Computed values

TiNbMo (space group P3m1), (11-20) surface, 6.7 Å film / r2SCAN meta-GGA / calculated band gap 0.0 eV
Mo2 S1 Se2 Te1 (space group Cm) / PET-OMAD-S+D3(BJ) (machine-learned potential) / lowest zone-center optical phonon frequency (negative if imaginary) 30.99 cm^-1
Mo1 Se3 Te1 Ti1 (space group P3m1) / r2SCAN meta-GGA / N(E) within ~0.4 eV of EF 0.362 states/eV per atom
MoNi3 (space group Pmmn), (001) surface, 4.4 Å film / r2SCAN meta-GGA / WF 5.0 eV
Bi2 S3 Sb2 Se3, 2D slab / GGA-PBEsol / a-axis length 3.963 angstrom / b-axis lattice constant 9.867 angstrom / vertical height h between the lowest and highest atoms 5.892 angstrom
fergusonite lutetium orthoniobate, substitutional Fe impurity at the Nb site (Fe_Nb), site fraction 1/4 / GGA-PBEsol (remark: doubtful) / substitution energy 6.8 eV
Cu1 Sb1 Te1 (space group Pnma), substitutional Zn impurity at the Cu site (Zn_Cu), site fraction 1/8 / r2SCAN meta-GGA / a-axis length 13.05 angstrom / b-axis lattice constant 4.362 angstrom / unit cell dimension c 6.099 angstrom / mean distance between the dopant and its 4 nearest neighbours 2.659 angstrom / volumetric strain based on volume per atom 1.878 %
Hf1 O4 Sn1 (space group Cmmm), substitutional Bi impurity at the Sn site (Bi_Sn), site fraction 1/8 / optB88-vdW / net spin magnetic moment per cell 0.924 μB / maximum local spin moment 0.164 μB
Ti4Ta4W3 (space group C2/m), (100) surface, 14.4 Å film / DFT-LDA / N(E) within ~0.2 eV of EF 1.332 states/eV per atom
Ti2TaMo3 (space group P4mm), (110) surface, 4.4 Å film / EAM (force field) / surface energy σ 1.8 J m-2
Hg1 Mg6 S2 Te8 Zn3 (space group Cm) / r2SCAN meta-GGA / me* 0.22 m0
C4 Ni1 Sc3 (space group Immm), substitutional W impurity at the Sc site (W_Sc) (8-fold site), site fraction 1/12 / GGA-PBEsol / N(E) within ~0.4 eV of EF 0.351 states/eV per atom